DFT (r2SCAN) predicts that CaRu2CP (space group Cmcm) has an absolute value of eQV_zz/h at the ruthenium nucleus of 83.1 MHz, a highest nuclear quadrupole resonance frequency of ruthenium of 22.4 MHz, a Vzz at the C nucleus of -3.07 ×10²¹ V/m², an EFG asymmetry parameter η at the C site of 0.42, a Vzz at the P nucleus of -0.96 ×10²¹ V/m² and an EFG asymmetry parameter η at the P site of 0.48.
DFT (r2SCAN) gives Ba6W2ON6 (space group R-3) an in-plane electron effective mass m*ab of 1.8 m_0 and an electron effective mass along c of 2.0 m_0.
DFT (r2SCAN) predicts that monoclinic LiAg3Ru2O6 (space group C2/m) has a net magnetization of 0.3 μB/atom.
DFT (r2SCAN) predicts that monoclinic Yb2ScSbO6 (space group P2_1/c) has an absolute value of eQV_zz/h at the antimony nucleus of 23.6 MHz and a highest nuclear quadrupole resonance frequency of antimony of 6.54 MHz.
r²SCAN+rVV10 predicts that rhombohedral CuSn2TeS3 (space group R-3m) has an average electron effective mass of 0.97 m_0.
r²SCAN+rVV10 gives CuGa5Te8 (space group C2) a shortest Cu–Te distance of 2.56 Å and a shortest Ga–Te distance of 2.59 Å.
DFT (r2SCAN) gives BaMg6Ag2 (space group P4/mmm) an enthalpy of formation of -0.1 eV/atom.
DFT (r2SCAN) predicts that CoPd6Zn (space group P4/mmm) has an absolute value of eQV_zz/h at the zinc nucleus of 1.02 MHz and a highest nuclear quadrupole resonance frequency of zinc of 0.307 MHz.
DFT (r2SCAN) gives orthorhombic Sc3Ni4Sn2Si2 (space group Immm) a ρ × λ (worst axis) of 32.6 ×10⁻¹⁶ Ω m².
DFT (r2SCAN) predicts that orthorhombic Cu5ZnSi (space group Cmcm) has a V/N of 12 Å3/atom.
DFT (r2SCAN) predicts that Mg8Ga2Sn (space group C2/m) has an enthalpy of formation of -0.1 eV/atom.
r²SCAN+rVV10 gives triclinic C9H13ClN2O2 (space group P-1) a V/N of 9 Å3/atom.